PdBaAsO6 [#149] | rev-vdW-DF2 | volume: 14 Å³ per atom
GaNaSi [#194] | PBEsol | volume: 22 Å³ per atom